Simulation summary

Task: estimate the hybrid DFT (HSE06) result for SrB2O4(001) [#60] (O termination above B, from the bulk band edges).
Answer: EA 0.42 eV

Q: What does DFT (r2SCAN) give for Be2ZnSe3(101) [#9] (Se termination above ZnBe2Se, from the bulk band edges)?
A: The EA is 2.90 eV.

Task: estimate the r2SCAN+rVV10 result for CH3NH3AsO2·H2O(101) [#4] (2 H termination above O, from the bulk band edges).
Answer: EA 0.68 eV

Task: estimate the DFT (r2SCAN) result for Sn2MgO3(101) [#62] (Sn (out of SnO) termination above O (out of Sn2O), Sn, O, Mg, O, 2 Sn (out of Sn2O), O (out of SnO) and O, from the bulk band edges).
Answer: EA 3.69 eV

Q: What does DFT (r2SCAN) give for the (100) surface of CoC4N6 [Pnnm] (ending in N (out of 3 N) over half a plane of C, 2 N (out of 3 N) and Co, from the bulk band edges)?
A: The EA is 5.17 eV.

Q: What does hybrid DFT (HSE06) give for Cu2SrO2(001) [#141] (half a plane of SrO2 termination above 2 Cu, from the bulk band edges)?
A: The EA is 1.29 eV.

Task: estimate the hybrid DFT (HSE06) result for BaGe7P12(02-21) [#148] (P termination above Ge, from the bulk band edges).
Answer: EA 3.72 eV

Q: What does r2SCAN+rVV10 give for In2Ag2Se3S(110) [#5] (S termination above In, from the bulk band edges)?
A: The EA is 5.25 eV.